At the GGA-PBE level, the (11-20) surface plane of rhombohedral NiPt (R-3m) (d_slab = 9.4 Å) shows an average DOS within approximately ±0.2 eV of the Fermi level of 1.529 states/eV per atom, a spin polarization ratio near the Fermi energy of -66.26 % and a largest local magnetic moment (spin contribution) of 0.930 μ_B.